Calculated properties

- XeF2 adsorbed on a freestanding graphene sheet, molecular adsorption, coverage 0.77 nm⁻²: r2SCAN+rVV10 shortest non-bonded adsorbate Xe to surface C distance 3.62 Å, largest change in d(Xe–F) from the free to the adsorbed molecule 0.005 Å